Simulation summary

bilayer of GaSe-type Ga2SSe (S-Ga-Ga-Se from the bottom) on PtSe2 in AbC AccA stacking, site order bottom to top, uppercase = anion, coherently strained layers; r2SCAN+rVV10 (remark: not checked against measurements); vacuum-aligned VBM (upper-side vacuum as zero, at 0.21 of the Γ-to-K path): -5.500 eV; fraction of the VBM state localized on layer 1 from the bottom: 73 %; fraction of the VBM state localized on layer 2 from the bottom: 27 %; E_CBM − E_vac(top) at 0.48 of the way from Γ to M: -3.991 eV; contribution of layer 1 from the bottom to the conduction band minimum: 96 %; contribution of layer 2 from the bottom to the conduction band minimum: 4 %
an α-In2Se3-type monolayer of Ga2O3, relaxed from a polar start, fourfold metal below and sixfold above; r2SCAN (remark: not checked against measurements); E_v vs. top-surface vacuum level: -8.928 eV; conduction band minimum relative to the top vacuum level: -6.999 eV
bilayer of GaSe-type GaInS2 (S-In-Ga-S from the bottom) on PtSe2 in AbC AccA stacking, site order bottom to top, uppercase = anion, coherently strained layers; r2SCAN+rVV10 (remark: not checked against measurements); vacuum-aligned VBM (upper-side vacuum as zero, at 0.25 of the Γ-to-K path): -5.439 eV; fraction of the VBM state localized on layer 1 from the bottom: 82 %; fraction of the VBM state localized on layer 2 from the bottom: 18 %; E_CBM − E_vac(top) at 0.48 of the way from Γ to M: -3.886 eV; contribution of layer 1 from the bottom to the conduction band minimum: 94 %; contribution of layer 2 from the bottom to the conduction band minimum: 6 %
bilayer of GaSe-type Ga2SSe (Se-Ga-Ga-S from the bottom) on GaSe in AbbA BccB stacking, site order bottom to top, uppercase = anion, coherently strained layers; rev-vdW-DF2 with spin-orbit coupling (remark: not checked against measurements); vacuum-aligned VBM (upper-side vacuum as zero, at 0.17 of the Γ-to-K path): -5.973 eV; fraction of the VBM state localized on layer 1 from the bottom: 46 %; fraction of the VBM state localized on layer 2 from the bottom: 54 %; Γ-point CB edge position vs. top vacuum level: -4.518 eV; contribution of layer 1 from the bottom to the conduction band minimum: 31 %; contribution of layer 2 from the bottom to the conduction band minimum: 69 %
R-type (parallel) bilayer GaS with the stacking sequence AbbA BccB, biaxial strain of -2%, stacking sequence read from the bottom up, capital letters denote anions; HSE06 on r2SCAN+rVV10 geometries (remark: not checked against measurements); vacuum-aligned VBM (upper-side vacuum as zero, at 0.20 of the Γ-to-K path): -6.656 eV; fraction of the VBM state localized on layer 1 from the bottom: 49 %; fraction of the VBM state localized on layer 2 from the bottom: 51 %; conduction band minimum at M relative to the top vacuum level: -3.610 eV; contribution of layer 1 from the bottom to the conduction band minimum: 49 %; contribution of layer 2 from the bottom to the conduction band minimum: 51 %
a bilayer of HfSSe (Se-Hf-S from the bottom) on GaSe in AbbA BaC stacking, sites lettered from the bottom, anions in capitals, strained to a common lattice; rev-vdW-DF2 with spin-orbit coupling (remark: not checked against measurements); vacuum-aligned VBM (upper-side vacuum as zero, at 0.14 of the Γ-to-K path): -5.857 eV; fraction of the VBM state localized on layer 1 from the bottom: 80 %; fraction of the VBM state localized on layer 2 from the bottom: 20 %; conduction band minimum at M relative to the top vacuum level: -5.138 eV; contribution of layer 1 from the bottom to the conduction band minimum: 1 %; contribution of layer 2 from the bottom to the conduction band minimum: 99 %
stack of two identically oriented MoSi₂N₄ monolayers in the AbBcBbA BcCaCcB arrangement, out-of-plane pressure of 1 GPa, stacking labeled bottom to top, anions in uppercase; optB86b-vdW (remark: not checked against measurements); E_v vs. top-surface vacuum level: -5.335 eV; conduction band minimum relative to the top vacuum level: -3.782 eV
a bilayer of GaSe-type Ga2SSe (S-Ga-Ga-Se from the bottom) on GaS in AbbA BccB stacking, sites lettered from the bottom, anions in capitals, strained to a common lattice; optB86b-vdW (remark: not checked against measurements); E_v vs. top-surface vacuum level: -5.817 eV; conduction band minimum relative to the top vacuum level: -3.888 eV
AbC AbC-stacked ZrSSe/PtSe₂ heterobilayer with ZrSSe on top, ordered Se-Zr-S from the bottom, site order bottom to top, uppercase = anion, coherently strained layers; r2SCAN+rVV10 (remark: not checked against measurements); vacuum-aligned VBM (upper-side vacuum as zero, at 0.24 of the Γ-to-K path): -5.817 eV; fraction of the VBM state localized on layer 1 from the bottom: 79 %; fraction of the VBM state localized on layer 2 from the bottom: 21 %; conduction band minimum at M relative to the top vacuum level: -5.194 eV; contribution of layer 1 from the bottom to the conduction band minimum: 1 %; contribution of layer 2 from the bottom to the conduction band minimum: 99 %
α-In₂Se₃-structured bilayer Ga₂Te₃ with cation coordination 4-6-6-4 and site sequence AbBcA BaCcB from bottom to top, anion positions in capital letters, lowest atomic plane first; LDA (remark: not checked against measurements; rough, as the gap is nearly or fully closed; a layer's own planes slip at some shifts, so it may keep its form only by symmetry); E_v vs. top-surface vacuum level: -4.387 eV; conduction band minimum relative to the top vacuum level: -4.513 eV
bilayer of GaSe-type GaInTe2 (Te-Ga-In-Te from the bottom) in AbbA CbbC stacking, anion positions in capital letters, lowest atomic plane first; r2SCAN+rVV10 (remark: not checked against measurements); vacuum-aligned VBM (upper-side vacuum as zero, at 0.12 of the Γ-to-K path): -5.332 eV; fraction of the VBM state localized on layer 1 from the bottom: 42 %; fraction of the VBM state localized on layer 2 from the bottom: 58 %; conduction band minimum at M relative to the top vacuum level: -4.124 eV; contribution of layer 1 from the bottom to the conduction band minimum: 76 %; contribution of layer 2 from the bottom to the conduction band minimum: 24 %
antiparallel bilayer of GaSe-type AlSe on GaSe in AbbA BaaB stacking, site order bottom to top, uppercase = anion, coherently strained layers; rev-vdW-DF2 with spin-orbit coupling (remark: not checked against measurements); vacuum-aligned VBM (upper-side vacuum as zero, at 0.14 of the Γ-to-K path): -5.691 eV; fraction of the VBM state localized on layer 1 from the bottom: 61 %; fraction of the VBM state localized on layer 2 from the bottom: 39 %; conduction band minimum at M relative to the top vacuum level: -4.074 eV; contribution of layer 1 from the bottom to the conduction band minimum: 14 %; contribution of layer 2 from the bottom to the conduction band minimum: 86 %
a bilayer of HfSSe (S-Hf-Se from the bottom) on HfSe2 in AbC AbC stacking, sites lettered from the bottom, anions in capitals, strained to a common lattice; HSE06 on r2SCAN+rVV10 geometries (remark: not checked against measurements); VBM at Γ relative to the vacuum level above: -6.040 eV; fraction of the VBM state localized on layer 1 from the bottom: 99 %; fraction of the VBM state localized on layer 2 from the bottom: 1 %; conduction band minimum at M relative to the top vacuum level: -4.892 eV; contribution of layer 1 from the bottom to the conduction band minimum: 80 %; contribution of layer 2 from the bottom to the conduction band minimum: 20 %
SnS-type SiGeSeTe monolayer with Si and Te on top and Ge and Se on the bottom, polar input structure, geometry optimized; r2SCAN+rVV10 (remark: not checked against measurements; another form is lower than the polar one); VBM relative to the vacuum level above, at 0.78 of the Γ–X line measured from Γ: -4.169 eV; conduction band minimum relative to the vacuum above (at 0.72 of the way from Γ to X): -3.433 eV
a bilayer of PtSSe (Se-Pt-S from the bottom) on SnS2 in AbC AcB stacking, sites lettered from the bottom, anions in capitals, strained to a common lattice; LDA (remark: not checked against measurements); E_v vs. top-surface vacuum level: -6.479 eV; conduction band minimum relative to the top vacuum level: -5.951 eV
ZrS₂/In₂Te₃ heterobilayer with polar α-In₂Se₃-type In₂Te₃, 2×2 ZrS₂ on the octahedral side of a √3×√3 polar layer strained to match, 30° twist, P away from ZrS₂; optB86b-vdW (remark: not checked against measurements); E_v vs. top-surface vacuum level: -5.678 eV; conduction band minimum relative to the top vacuum level: -5.496 eV
AbC AbC-stacked ZrSSe/ZrS₂ heterobilayer with ZrSSe on top, ordered Se-Zr-S from the bottom, site order bottom to top, uppercase = anion, coherently strained layers; LDA (remark: not checked against measurements); E_v vs. top-surface vacuum level: -5.863 eV; conduction band minimum relative to the top vacuum level: -5.518 eV
SnS-type SnGeSeTe monolayer with Ge and Se on top and Sn and Te on the bottom, polar input structure, geometry optimized; r2SCAN (remark: not checked against measurements; another form is lower than the polar one); E_v vs. top-surface vacuum level: -4.905 eV; conduction band minimum relative to the top vacuum level: -3.787 eV
bilayer of α-In2Se3-type Al2Te3 (fourfold side down) on α-In2Se3-type Al2Te3 (fourfold side up) in AcBbA CbBaC stacking, anion positions in capital letters, lowest atomic plane first; r2SCAN+rVV10 (remark: not checked against measurements); VB maximum at 0.26 of the Γ-to-M segment (upper vacuum level set to zero): -5.853 eV; fraction of the VBM state localized on layer 1 from the bottom: 50 %; fraction of the VBM state localized on layer 2 from the bottom: 50 %; E_CBM − E_vac(top) at 0.91 of the way from Γ to M: -4.795 eV; contribution of layer 1 from the bottom to the conduction band minimum: 50 %; contribution of layer 2 from the bottom to the conduction band minimum: 50 %
AbC AbC-stacked PtSSe/PtSe₂ heterobilayer with PtSSe on top, ordered S-Pt-Se from the bottom, site order bottom to top, uppercase = anion, coherently strained layers; LDA (remark: not checked against measurements); E_v vs. top-surface vacuum level: -4.693 eV; conduction band minimum relative to the top vacuum level: -4.512 eV
a parallel bilayer of MgBr2 on GaSe in AbbA CaB stacking, sites lettered from the bottom, anions in capitals, strained to a common lattice; rev-vdW-DF2 with spin-orbit coupling (remark: not checked against measurements); vacuum-aligned VBM (upper-side vacuum as zero, at 0.21 of the Γ-to-K path): -5.798 eV; fraction of the VBM state localized on layer 1 from the bottom: 96 %; fraction of the VBM state localized on layer 2 from the bottom: 4 %; Γ-point CB edge position vs. top vacuum level: -4.064 eV; contribution of layer 1 from the bottom to the conduction band minimum: 97 %; contribution of layer 2 from the bottom to the conduction band minimum: 3 %
R-type (parallel) bilayer GaSe with the stacking sequence AbbA BccB, out-of-plane pressure of 8 GPa, stacking labeled bottom to top, anions in uppercase; rev-vdW-DF2 (remark: not checked against measurements); E_v vs. top-surface vacuum level: -5.313 eV; conduction band minimum relative to the top vacuum level: -4.335 eV
a bilayer of GaSe-type Ga2SeTe (Se-Ga-Ga-Te from the bottom) on SnSe2 in AbC AbbA stacking, sites lettered from the bottom, anions in capitals, strained to a common lattice; rev-vdW-DF2 (remark: not checked against measurements; rough, as the gap is nearly or fully closed); E_v vs. top-surface vacuum level: -5.093 eV; conduction band minimum relative to the top vacuum level: -5.036 eV
AbC AbC-stacked HfSSe/SnS₂ heterobilayer with HfSSe on top, ordered S-Hf-Se from the bottom, site order bottom to top, uppercase = anion, coherently strained layers; rev-vdW-DF2 with spin-orbit coupling (remark: not checked against measurements); VBM at Γ relative to the vacuum level above: -5.780 eV; fraction of the VBM state localized on layer 1 from the bottom: 0.00 %; fraction of the VBM state localized on layer 2 from the bottom: 100 %; conduction band minimum at M relative to the top vacuum level: -5.439 eV; contribution of layer 1 from the bottom to the conduction band minimum: 65 %; contribution of layer 2 from the bottom to the conduction band minimum: 35 %